| Crystal | Case | Functional | Remark | Electron barrier height for polarization directed away from the interface [eV] | n-type SBH (polarization into the interface) [eV] | Hole barrier Φh at the interface with negative bound polarization charge [eV] | Depth of the valence-band maximum below the electrode Fermi level (P toward the interface) [eV] |
|---|---|---|---|---|---|---|---|
| a shorted capacitor of wurtzite Al0.67Sc0.33N (0001) between Mo(110) electrodes | 8 cation planes thick, ordered alloy with zigzag chains of the rarer cation, bcc Mo strained to fit the film, single domain, with 1/3 F added for each outermost cation at its top interface, polarized away from the top interface | TASK on r2SCAN+rVV10 geometries | the same calculation in HSE06 missed its lab check; an interface reacted | 1.43 | 1.75 | 2.46 | 2.15 |